At the PBE+D3(BJ) level, As1 Br1 Zn2 (P2, No. 3) ((001) in-plane biaxial strain of +1.6%, no out-of-plane cell relaxation) shows a directionally averaged hole effective mass (harmonic mean) of 0.214 mₑ, a strain energy per atom of 2.330 meV atom⁻¹ and an average in-plane normal stress (+ tensile, − compressive) of 1.162 GPa. At the GLLB-SC level, orthorhombic GeSi$_{2}$O$_{6}$ (C222, #21) (+1% [100] uniaxial strain) (remark: doubtful) shows a directionally averaged hole effective mass (harmonic mean) of 2.978 mₑ. At the GGA-PBEsol level, tetragonal TaHf$_{2}$LuO$_{8}$ (I$\bar{4}$, #82) shows an E$_{f}$ of -3.44 eV per atom. At the MACE-MPA-0 (machine-learned potential) level, Cu3Au-type Ni$_{3}$Pt shows a longitudinal acoustic velocity (polycrystalline average) of 5.164 km s⁻¹, a polycrystalline transverse sound velocity of 2.713 km s⁻¹ and an elastic Debye temperature θ$_{D}$ of 392.2 K. At the GGA-PBE level, trigonal ordered Hg$_{0.5}$Zn$_{0.5}$S$_{0.5}$Se$_{0.5}$ (P3m1, #156) shows an E$_{f}$ of -0.41 eV per atom. According to SevenNet-0 (machine-learned potential), trigonal ordered Hg$_{0.5}$Zn$_{0.5}$S (P3m1, #156) has a bulk modulus B$_{0}$ of 53 GPa. At the GGA-PBE level, Ti8Si5Ge3 (C2/m) (-3% biaxial strain in the (100) plane, other dimensions held) shows a theoretical E$_{g}$ of 0.00 eV. At the GGA-PBEsol level, orthorhombic PdTiSi$_{2}$ (Pmc2$_{1}$, #26) ((100) plane strained biaxially by +1%) shows a mean density of states in a window of roughly ±0.2 eV centred on E$_{F}$ of 0.424 states/eV per atom, a strain energy per atom of 1.137 meV atom⁻¹ and an average in-plane normal stress (+ tensile, − compressive) of 1.504 GPa.